Computed values

compound  symmetry  case  functional  remark  result
monoclinic BeCd2  C2/c, #15  -  WC  -  computed energy band gap 0.00 eV
orthorhombic TiNbGe4  F222, #22  -  DFT-PBE  -  E_f -0.38 eV/atom
NaTl-type LiZn(111)  Fd-3m, #227  thickness t = 3.5 Å  DFT (LDA)  -  mean density of states in a window of roughly ±0.2 eV centred on EF 0.279 states/eV per atom
monoclinic ordered SnS0.25Se0.25Te0.5  P2/m, #10  neutral S-on-Te antisite (site 1 of 2), biaxial ε∥ = -1.5%, (001) plane in the ordered lattice's basis, cell size 32 atoms  DFT-HSE06  -  computed maximum gap around the Fermi energy 0.310 eV; computed ε(lowest unoccupied) − ε(highest occupied) 0.310 eV
cubic BaF2  Fm-3m  (111) surface, 14.4 Å film  HSE06@PBE  -  valence band maximum below the vacuum level 9.00 eV
MgP2TiS6  C2  sheet, 2 layers  PBE+rVV10L  not the ground state  vacuum work function 4.38 eV
rhombohedral ordered Sc0.75Al0.25N(11-20)  R-3m, #166  thickness t = 6.2 Å  DFT-r2SCAN  -  computed lowest direct bandgap 1.866 eV
rhombohedral ScNbC2(10-10)  R-3m, #166  thickness t = 3.7 Å  DFT-PBEsol  -  valence band maximum below the vacuum level 3.58 eV